[PET-OMat-S (machine-learned potential)] Sn2Ge3Si3 in R3m, No. 160: stiffness matrix element C44 = 33.02 GPa
[DFT (LDA)] Ga2InSb3 in I-4m2, No. 119, substitutional Sn on the In site, site fraction 1/5: length of lattice vector a = 4.387 Å, lattice constant c = 18.72 Å, average nearest-neighbor distance at the 4-coordinate dopant site = 2.810 Å, change in average atomic volume = 1.045 %
[DFT (LDA)] Nb2CO in P-6m2, (11-20) surface, 9.0 Å film: average DOS within approximately ±0.2 eV of the Fermi level = 0.649 states/eV per atom
[DFT-PBEsol] SnSiGe2 in R3m, No. 160: length of lattice vector a = 4.121 Å, lattice constant c = 20.26 Å
[PET-OMat-S (machine-learned potential)] In4P2AsSb in Cm, No. 8, (0 1 0)-oriented surface, film thickness 4.3 Å: specific surface energy = 0.4 J m-2
[DFT (r2SCAN)] SnPb3SeTe3 in P4/mmm, No. 123, (1 1 0)-oriented surface, film thickness 9.7 Å (remark: doubtful: it includes the strain energy of another functional's geometry): specific surface energy = 0.2 J m-2
[hybrid DFT (HSE06)] Si5Ge3 in P-43m, No. 215: computed E_gap = 1.1 eV
[DFT (LDA)] CaCuP in P63/mmc (remark: doubtful): average DOS within approximately ±0.4 eV of the Fermi level = 0.109 states/eV per atom
[DFT-PBEsol] geikielite (magnesium titanium trioxide) in R-3, No. 148, (0001)-oriented surface, film thickness 9.2 Å: EA = 2.3 eV
[r2SCAN+D3(BJ)] Al3NP2 in P3m1, No. 156: computed largest eigenvalue gap in the neighborhood of the Fermi level = 0.594 eV, computed energy gap between occupied and unoccupied states = 0.594 eV
[PET-MAD-S 1.6 (machine-learned potential)] In3AlSc2N6 in C2/m, No. 12 (remark: without LO-TO splitting): top zone-centre optical mode = 642 cm^-1
[DFT-PBEsol] Ni2KSe2 in I4/mmm, No. 139, (1 0 0)-oriented surface, film thickness 5.8 Å: electron work function = 3.8 eV
[DFT-PBEsol] Ga3Ta2 in P4/m, No. 83, (1 0 0)-oriented surface, film thickness 15.8 Å: electron work function = 4.3 eV
[DFT-PBE] BST 50/50 in R3m, No. 160 (remark: doubtful: the cell and its end members may not have kept one structure): mixing enthalpy with respect to R3m BaTiO3 and R3m SrTiO3 = 7.592 meV per atom
[DFT (LDA)] SnNi3 in Pmmn, No. 59, (1 0 0)-oriented surface, film thickness 6.3 Å (remark: doubtful): average DOS within approximately ±0.2 eV of the Fermi level = 1.174 states/eV per atom
[DFT-PBEsol] SnGe in P63mc, No. 186: length of lattice vector a = 4.311 Å, lattice constant c = 7.092 Å
[DFT (LDA)] SnGeO4 in Pmn21, Al substituting for Ge, 1 in 4 (remark: doubtful): net spin magnetization integrated over the cell = 0.113 Bohr magnetons, maximum local spin moment = 0.022 Bohr magnetons
[revTPSS] Zr2CoNaF11 in C2/m, No. 12: maximum local spin moment = 2.724 Bohr magnetons
[DFT-PBE] TiO2, (101) film, about 10 Å thick: EA = 4.6 eV
[DFT (LDA)] TlNi2S2 in I4/mmm, No. 139, (1 0 0)-oriented surface, film thickness 5.6 Å: average DOS within approximately ±0.2 eV of the Fermi level = 0.859 states/eV per atom
[DFT (LDA)] GaAl3P3As in R3m, (11-20) surface, 9.7 Å film: EA = 4.8 eV
[DFT (r2SCAN)] Heusler TiFe2Sn in Fm-3m, (110) surface, 6.3 Å film (remark: doubtful): magnetization M = 0.8 Bohr magnetons per atom
[MACE-MPA-0 (machine-learned potential)] Re2Hf in P63/mmc, No. 194: volume = 17 Å³/atom
[DFT-PBEsol] zinc-blende indium monoantimonide, substitutional Ge on the Sb site, site fraction 1/16: length of lattice vector a = 6.490 Å, average nearest-neighbor distance at the 4-coordinate dopant site = 2.625 Å, change in average atomic volume = -1.361 %